Task: estimate the PET-OMat-S+D3(BJ) (machine-learned potential) result for an isolated sheet of TiSe2 (bilayer, parallel stacking, Se over Se).
Answer: interlayer binding energy of the bilayer 0.291 J m-2